Computed values

When a V_O + NH complex near the a-Al2O3/a-InGaZn4O7 interface (in the amorphous Al2O3, 0.2 Å away from interface 1) is calculated with TASK (remark: one site in one model; one charge is only metastable; the passivant doesn't stay bonded at the defect; the same calculation in HSE06 missed its lab check), the transition level above valence band of amorphous InGaZn4O7 (0/-1) is 4.29 eV.

We ran DFT-HSE06 on V_O–N complex near the a-HfO2/a-InGaZn4O7 interface (in the amorphous HfO2, 0.2 Å away from interface 1) (remark: one site in one model; includes a wider rearrangement of the stack; this method missed its lab check) and found that its transition level above valence band of amorphous InGaZn4O7 (+3/+2) is 1.02 eV.